DFT (r2SCAN) gives GaWSi in P4/nmm, no. 129 a magnetic moment per atom of 0.0 μB per atom.

r2SCANh predicts that HfCs2Ge3O9 in P212121, no. 19 has a magnetic moment per atom of 0.0 μB per atom.

hybrid DFT (HSE06) predicts that AlZnBiSe4 in P4/nnc, no. 126 has a calculated VBM–CBM gap of 1.0 eV.

DFT (r2SCAN) predicts that NiSmP in P63/mmc, no. 194 has a calculated density of 7.52 g/cm^3, a formation energy ΔEcp relative to the most competing phases of 7 meV/atom and a Fermi-level density of states of 0.56 per eV per atom.